| compound | space group | theory | remark | absorption index k at 589 nm |
|---|---|---|---|---|
| tetragonal Cd$_{4}$ZnS$_{5}$ | I$\bar{4}$m2 | DFT-r2SCAN | doubtful | 0.273 |